DFT results

[DD-RSH-CAM] ordered Ga0.75Al0.25P (P-43m), Li on the Ga site (LiGa), an ordered alloy (remark: this charge state isn't settled): shortest Li–Ga bond length, q = +4 = 2.47 Å, off-centre displacement of the Li atom at charge +4 = 2.38 Å